PET-OMat-S (machine-learned potential) predicts that orthorhombic ordered Sc0.6Al0.4N (space group Immm, #71) has an enthalpy of formation of -1.61 eV/atom.
MACE-MPA-0 (machine-learned potential) gives tetragonal LaNi2As2 (space group P4/nmm, #129) an enthalpy of formation of -0.87 eV/atom.
AM05 predicts that monoclinic YInHf2O7 (space group C2, #5) has an enthalpy of formation of -3.04 eV/atom.
DFT-PBEsol predicts that tetragonal PtNiGeSi (space group P4mm, #99) has an enthalpy of formation of -0.43 eV/atom.
PBE+D3 gives orthorhombic gold(III) sulfide (Au2S3) (space group Fdd2, #43) (remark: doubtful: it includes the strain energy of another functional's geometry) an enthalpy of formation of 0.10 eV/atom.
DFT-PBE gives trigonal FeAl2F9 (space group P-3m1, #164) an enthalpy of formation of -3.06 eV/atom.
MACE-MPA-0+D3(BJ) (machine-learned potential) predicts that monoclinic Mg2HgZn3O6 (space group C2, #5) has an enthalpy of formation of -1.78 eV/atom.
MACE-MPA-0 (machine-learned potential) predicts that tetragonal LiCuIn4 (space group I422, #97) has an enthalpy of formation of -0.07 eV/atom.
DFT-r2SCAN gives HfTiSi4 (space group F222) an enthalpy of formation of -0.48 eV/atom.
PET-MAD-S 1.6 (machine-learned potential) gives monoclinic ordered PtGe0.375Si0.625 (space group Cm, #8) an enthalpy of formation of -0.60 eV/atom.
DFT-r2SCAN gives monoclinic ordered In0.4Ga0.6As0.8Sb0.2 (space group Cm, #8) an enthalpy of formation of -0.37 eV/atom.
DFT-PBEsol predicts that orthorhombic YAl3N4 (space group Cmmm, #65) has an enthalpy of formation of -1.27 eV/atom.
SCAN predicts that trigonal Mo4W2C3Si3 (space group P321, #150) (remark: doubtful: it includes the strain energy of another functional's geometry) has an enthalpy of formation of 0.00 eV/atom.
In the lab, ZrSi (Pnma) shows a formation enthalpy of -37 kcal/mol, or -0.802 eV/atom (FeB type, 298 K). rVV10 gives α-ZrSi (space group Pnma) (remark: doubtful: it includes the strain energy of another functional's geometry) an enthalpy of formation of -0.82 eV/atom.
DFT-PBEsol gives SnSiGe2 (space group Fmm2) an enthalpy of formation of 0.15 eV/atom.
PET-OMat-S+D3(BJ) (machine-learned potential) predicts that Mo4S7Se (space group P3m1) has an enthalpy of formation of -0.97 eV/atom.
PBE+D3(BJ) predicts that hexagonal CaFCl (space group P6_3/mmc, #194) (remark: doubtful: it includes the strain energy of another functional's geometry) has an enthalpy of formation of -3.36 eV/atom.
MACE-MPA-0+D3(BJ) (machine-learned potential) gives trigonal ZrAsBr (space group P3m1, #156) an enthalpy of formation of -1.01 eV/atom.
DFT-PBE gives orthorhombic Fe2CoNi2 (space group Imm2, #44) an enthalpy of formation of -0.02 eV/atom.
SevenNet-l3i5 (machine-learned potential) gives trigonal ordered Mg0.5Zn0.5S0.75Se0.25 (space group P3m1, #156) an enthalpy of formation of -1.08 eV/atom.
PBE+D3(BJ) predicts that SnPtSe4 (space group C2/m) has an enthalpy of formation of -0.37 eV/atom.
DFT-PBE predicts that orthorhombic Pb3S2Se (space group Imm2, #44) has an enthalpy of formation of -0.55 eV/atom.
DFT-PBE predicts that a two-dimensional (2D) nanosheet of monoclinic ordered GaTe0.5Se0.25S0.25 (space group Pm, #6) (1-layer) (remark: doubtful: it includes the strain energy of another functional's geometry) has an enthalpy of formation of -0.47 eV/atom.
MACE-MPA-0 (machine-learned potential) gives cubic ordered GaSb0.75As0.25 (space group P-43m, #215) an enthalpy of formation of -0.19 eV/atom.